Computed values

| compound | case | method | remark | result |
|---|---|---|---|---|
| clean Mo(110) | tetrakis(dimethylamido)hafnium adsorbed on a full inhibitor layer of (dimethylamino)trimethylsilane (bound by SiMe3(NMe2) → SiC5H14N* + ½ H2; 2.0 per nm²), lateral cell area 1.54 nm², under 10 Pa of gas | transition-state theory on rev-vdW-DF2//r²SCAN+rVV10 | not checked against measurements; with estimated vibrations | lg θ$_{eq}$ for molecular adsorption at 250 °C, with no reactions considered -11.3 |
| aqueous conversion of [Cu(C3H6NO2)(H2O)4]⁺ (octahedral, doublet, ligand bound by 1 amine N and 1 carboxyl O) to [Cu(C3H6NO2)(H2O)2]⁺ (square planar, doublet, ligand bound by 1 amine N and 1 carboxyl O) | balanced by liquid water; ligand, in any protonation state: L-alaninate | ωB97M-V/SMD//B3LYP-D4 with no outer waters | not checked against measurements | change in standard Gibbs free energy at 25 °C 7.1 kJ mol⁻¹ |